Within r2SCAN meta-GGA, SiTiOxNy glass (Si:Ti = 91:9, O:N = 95:5) (remark: a learned potential made the glass) is found to have a calculated gap with tail states of 3.266 eV.